Simulation summary

According to r2SCAN-D4//ωB97X-D3(BJ), the homogeneous gas-phase protolytic reaction between WOF4 and CH3CH2OH producing WO(CH3CH2O)F3 and HF (remark: the same calculation in ωB97M-V missed its lab check on transition metals' reaction enthalpies) has a molar reaction enthalpy Δ_rH at T = 298 K of 0.8 kJ/mol.
At the PW6B95-D3(BJ)//ωB97X-D3(BJ) level, the gas-phase ligand exchange WOF4 + CH3CH(CH3)OH → WO(CH3CH(CH3)O)F3 + HF (remark: the same calculation in ωB97M-V missed its lab check on transition metals' reaction enthalpies) shows a molar reaction enthalpy Δ_rH at T = 298 K of -7.8 kJ/mol.